Task: estimate the r²SCAN result for NaLiTa2O6 (P-31m).
Answer: magnetic moment 0.0 μB/atom

Q: What does r²SCAN+U give for Fe₃CrO₆ (C2/m, monoclinic)?
A: The magnetic moment is 0.2 μB/atom.

Task: estimate the GGA-PBE result for YbAu₄ (I4/m, tetragonal).
Answer: magnetic moment 0.0 μB/atom

Q: What does r²SCAN give for Ca3UO6 (R-3)?
A: The magnetic moment is 0.0 μB/atom.

Q: What does r²SCAN give for Pt₅ZnP (P4/mmm, tetragonal)?
A: The magnetic moment is 0.0 μB/atom.

Task: estimate the r²SCAN+rVV10 result for CH₃I (Pnma, orthorhombic).
Answer: magnetic moment 0.0 μB/atom

Q: What does r²SCAN give for Ba₂BiNpO₆ (C2/m, monoclinic)?
A: The magnetic moment is 0.0 μB/atom.

Q: What does r²SCAN give for TlAuS₂ (P4/mbm, tetragonal)?
A: The magnetic moment is 0.0 μB/atom.